Simulation summary

r²SCAN+rVV10 gives the reaction P(SiH3)3(g) → P(SiH3)2* + SiH3* (dissociative adsorption) at the two atoms of one dimer (bare Ge and bare Ge) on otherwise H-covered Ge(001)-2×1 (2.56 nm² cell) a length of the new P-Ge bond in the product of 2.35 Å and a length of the new Si-Ge bond in the product of 2.38 Å.